* BeSiAsP in No. 9: r2SCAN's bands fitted to HSE06's (with spin-orbit coupling) Eg used (HSE06+SOC) 1.64 eV
* AgZnGaTe3 in C2221, temperature: 600, bands: hse06, carriers: holes, doping: 19: r2SCAN's bands fitted to HSE06's (with spin-orbit coupling) Eg used (HSE06+SOC) 1.20 eV
* GaAg2BSe4 in No. 82, temperature: 600, bands: hse06, carriers: holes, doping: 19: r2SCAN's bands fitted to HSE06's (with spin-orbit coupling) Eg used (HSE06+SOC) 1.88 eV
* Mg2Si2AsP3 in C2: r2SCAN's bands fitted to HSE06's (with spin-orbit coupling) Eg used (HSE06+SOC) 1.91 eV
* Cu2MgSiSe4 in I-42m: r2SCAN's bands fitted to HSE06's (with spin-orbit coupling) Eg used (HSE06+SOC) 1.96 eV
* Ga4GeSb2Te in I-4, temperature: 900, bands: hse06, carriers: electrons, doping: 19: r2SCAN's bands fitted to HSE06's (with spin-orbit coupling) Eg used (HSE06+SOC) 0.85 eV
* ScBi3S6 in No. 148: r2SCAN's bands fitted to HSE06's (with spin-orbit coupling) Eg used (HSE06+SOC) 2.00 eV
* Ag3K2RbP2 in No. 166: r2SCAN's bands fitted to HSE06's (with spin-orbit coupling) Eg used (HSE06+SOC) 1.67 eV